Calculated properties

DFT (PBEsol) predicts that a periodically ordered alloy containing 1 Pd_Mo per 16 Mo lattice sites in molybdenum (space group Im-3m) (neutral Mo15Pd cell of symmetry Pm-3m) has an average lattice parameter a referred to the host unit cell of 3.129 angstrom.